At the B3LYP-D4/C-PCM level, the intermediate in the aqueous cleavage of the Si-Si bond of SiH(SiH3)F-SiH3 (a cluster model of silicon) by OH⁻ with N(CH3)4⁺ (3 further explicit waters, etchant at 1 mol/L, its parts already together, associative path; at this point: adduct) shows a distance between the central Si and the leaving Si of 2.344 angstrom, a silicon–oxygen distance in the new bond of 1.718 angstrom and an angle subtended at the central atom by the added group and the leaving group of 107 °.

At the B3LYP-D4/C-PCM level, the first intermediate in the aqueous cleavage of the Si-Si bond of SiF3-SiF3 (a cluster model of silicon) by OH⁻ (3 further explicit waters, etchant at 1 mol/L, associative path; at this point: adduct) shows a distance between the central Si and the leaving Si of 2.348 angstrom, a silicon–oxygen distance in the new bond of 1.655 angstrom and an angle subtended at the central atom by the added group and the leaving group of 120 °.

According to B3LYP-D4/C-PCM, the second transition structure for HO₂⁻ oxidation of the Si-Si bond in water, SiH(SiH₃)₂-SiH₃ cluster model of silicon (6 further explicit waters, etchant at 1 mol/L, multistep oxidation; at this point: 2 Si-O bonds form, Si-Si breaks and O-O breaks) has a distance between the central Si and the leaving Si of 2.496 angstrom, an abs(ν_imag) of 540 cm⁻¹, an interatomic distance r(Si-O) for the developing bond of 2.556 angstrom and an angle between the incoming and leaving groups at the reaction center of 41 °.

According to B3LYP-D4/C-PCM, the second saddle point on the aqueous H₂O₂ oxidation pathway of the Si-Si bond of SiH₂(SiH₃)-SiH₃, a silicon cluster model (2 further explicit waters, etchant at 1 mol/L, multistep oxidation; at this point: Si-O forms, Si-Si breaks and O-O breaks) has a distance between the central Si and the leaving Si of 2.403 angstrom, an abs(ν_imag) of 122 cm⁻¹, an interatomic distance r(Si-O) for the developing bond of 2.673 angstrom and an angle between the incoming and leaving groups at the reaction center of 44 °.

At the B3LYP-D4/C-PCM level, the third transition state in the aqueous cleavage of the Si-Si bond of Si(SiH3)(OH)2-SiH3 (a cluster model of silicon) by F⁻ (6 further explicit waters, etchant at 1 mol/L, associative path; at this point: H transfer) shows a distance between the central Si and the leaving Si of 4.172 angstrom and an abs(ν_imag) of 737 cm⁻¹.